| compound | symmetry | case | functional | remark | result |
|---|---|---|---|---|---|
| Mg7BeSe8 | P3m1 | - | PBEsol | - | isotropic aggregate VP 4.638 km/s; S-wave velocity of the polycrystalline material 2.223 km/s; Debye temperature from elastic constants 255.1 K |
| Lu3CuO6 | P-1 | - | MACE-MPA-0 (machine-learned potential) | - | formation energy -3.03 eV per atom |
| Au2CrO2 | P-3m1 | +0.5% biaxial strain in the (0001) plane | WC | doubtful: the k-mesh, or the interpolation on it, may be too coarse | magnetic moment per atom 0.54 μ_B/atom |
| SbAsTe2Se | Cm | - | r2SCAN+D3(BJ) | - | harmonic average of the effective mass of holes over crystal directions 0.211 m0; highest Gamma-point phonon wavenumber of the calculated cell 232.1 1/cm; ΔH_mix relative to SbAsTe3 (C2/m) and SbAsSe3 (C2/m) -4.519 meV per atom |
| PbCd2STe2 | P3m1 | - | LDA | - | formation energy -0.37 eV per atom |
| Zn6S2TeSe3 | P1 | +1.5% uniaxial strain along [001], other dimensions held | PBEsol | - | lowest q = 0 optical phonon frequency ν_opt (minus sign if imaginary) 54.95 1/cm |
| YRhIn2 | Cmcm | - | PBEsol | - | cell volume per atom 21.1 Å³ per atom |
| AgIr2CuAl4 | P4mm | - | HISS | - | mean density of states in a window of roughly ±0.2 eV centred on EF 0.205 states/eV per atom |
| Se2F | C2/m | - | rVV10 | - | lowest q = 0 optical phonon frequency ν_opt (minus sign if imaginary) 29.31 1/cm |
| ordered Sn0.5Ge0.5 | P6_3mc | - | HSE06 | - | mean density of states in a window of roughly ±0.2 eV centred on EF 0.011 states/eV per atom |
| HfWS2Te2 | P-6m2 | - | vdW-DF2 | - | lowest q = 0 optical phonon frequency ν_opt (minus sign if imaginary) 16.39 1/cm |
| YZnAs | P-6m2 | - | SCAN | - | mean density of states in a window of roughly ±0.2 eV centred on EF 0.182 states/eV per atom; ⟨vF⟩ 4.829 10⁵ m/s |